When CuAlTi2O6 (No. 146) ((0001) plane strained biaxially by -1.5%) is calculated with AM05+U (remark: doubtful), the hole mass (harmonic mean over directions) is 4.750 m_e.
When Si2CN4 (No. 41) ((001) in-plane biaxial strain of +2%, no out-of-plane cell relaxation) is calculated with PBEsol (remark: doubtful), the hole mass (harmonic mean over directions) is 1.918 m_e.
We ran r2SCAN on Sc3AlO6 (R3) (remark: doubtful) and found that its hole mass (harmonic mean over directions) is 1.359 m_e.
When alpha-Si3N4 is calculated with mBJ (remark: doubtful), the hole mass (harmonic mean over directions) is 1.488 m_e.
When Mg3Zn5O8 (Pm) (+2% uniaxial strain along [001], other dimensions held) is calculated with PBE, the hole mass (harmonic mean over directions) is 0.775 m_e.
When SrSc2HfO6 (Imm2) (at 4 GPa) is calculated with PBEsol, the hole mass (harmonic mean over directions) is 1.141 m_e.
We ran rev-vdW-DF2 on Pb3SnO4 (Pm) (-2% biaxial strain in the (001) plane) (remark: doubtful) and found that its hole mass (harmonic mean over directions) is 2.323 m_e.
When Pd3P2S8 (No. 164) ((0001) in-plane biaxial strain of -1.5%, no out-of-plane cell relaxation) is calculated with r2SCAN, the hole mass (harmonic mean over directions) is 1.131 m_e.
We ran GFN1-xTB (tight binding) on cubic BAs and found that its hole mass (harmonic mean over directions) is 0.203 m_e.
We ran r2SCAN on KLuTi2O6 (Amm2) and found that its hole mass (harmonic mean over directions) is 1.458 m_e.
We ran PBE on MgZnTi2O6 (No. 146) ((0001) plane strained biaxially by +0.5%) (remark: doubtful) and found that its hole mass (harmonic mean over directions) is 1.992 m_e.
We ran LDA on HfZrO4 (Pc) and found that its hole mass (harmonic mean over directions) is 1.775 m_e.
When HfGeSiO6 (No. 3) is calculated with PBEsol (remark: doubtful), the hole mass (harmonic mean over directions) is 2.529 m_e.
When Sn3Ge3N8 (C2) (+1% uniaxial strain along [100]) is calculated with r2SCAN (remark: doubtful), the hole mass (harmonic mean over directions) is 1.531 m_e.
We ran mBJ on TiGeSiO6 (No. 3) ((001) in-plane biaxial strain of -3%, no out-of-plane cell relaxation) and found that its hole mass (harmonic mean over directions) is 3.711 m_e.
When MgLaLuO4 (No. 107) is calculated with r2SCAN, the hole mass (harmonic mean over directions) is 2.239 m_e.
We ran RPBE on Bi2CrO6 (No. 121) (remark: doubtful) and found that its hole mass (harmonic mean over directions) is 4.923 m_e.
We ran mBJ on thortveitite-type In2Si2O7 ((001) in-plane biaxial strain of +2%, no out-of-plane cell relaxation) (remark: doubtful) and found that its hole mass (harmonic mean over directions) is 2.829 m_e.
When Sr3HfTiO7 (I4mm) is calculated with r2SCAN, the hole mass (harmonic mean over directions) is 1.431 m_e.
When GeSi2N4 (No. 6) is calculated with r2SCAN, the hole mass (harmonic mean over directions) is 1.154 m_e.
When CdZn7Te8 (No. 160) ((0001) plane strained biaxially by +2%) is calculated with PBE+D4, the hole mass (harmonic mean over directions) is 0.228 m_e.
When cubic perovskite AgTaO3 ((001) plane strained biaxially by -2%) is calculated with PBE (remark: doubtful), the hole mass (harmonic mean over directions) is 0.868 m_e.
We ran revTPSS on Ga3AlP4 (No. 160) ((0001) plane strained biaxially by -1.2%) and found that its hole mass (harmonic mean over directions) is 0.284 m_e.
We ran optB88-vdW on PbCd3Se4 (No. 160) and found that its hole mass (harmonic mean over directions) is 0.783 m_e.
We ran GFN1-xTB (tight binding) on TiSi4C5 (R3m) (-1% biaxial strain in the (0001) plane) and found that its hole mass (harmonic mean over directions) is 1.274 m_e, its energy relative to the unstrained cell is 3.191 meV/atom and its mean in-plane stress, positive in tension is -4.593 GPa.
When AsI3 (No. 148) (uniaxially strained by +1% along [1-100]) is calculated with r2SCAN+D3(BJ) (remark: doubtful), the hole mass (harmonic mean over directions) is 1.431 m_e.
When Y2PbSnO6 (No. 148) is calculated with LAK (remark: doubtful), the hole mass (harmonic mean over directions) is 8.359 m_e.
We ran PBEsol on InAl5Sb2As4 (No. 25) (remark: doubtful) and found that its hole mass (harmonic mean over directions) is 0.337 m_e.
We ran r2SCAN on In3AlSb2As2 (C2) and found that its hole mass (harmonic mean over directions) is 0.084 m_e.
We ran r2SCAN on In3AlN4 (No. 6) ((001) plane strained biaxially by -1.5%) and found that its hole mass (harmonic mean over directions) is 0.293 m_e, its energy relative to the unstrained cell is 5.708 meV/atom and its mean in-plane stress, positive in tension is -4.105 GPa.
When GaScBN3 (No. 156) (in the unit cell of GaAlBN3) is calculated with PBE, the hole mass (harmonic mean over directions) is 0.828 m_e.
We ran LDA on MgZn4O5 (R3m) (+1% biaxial strain in the (0001) plane) and found that its hole mass (harmonic mean over directions) is 0.510 m_e.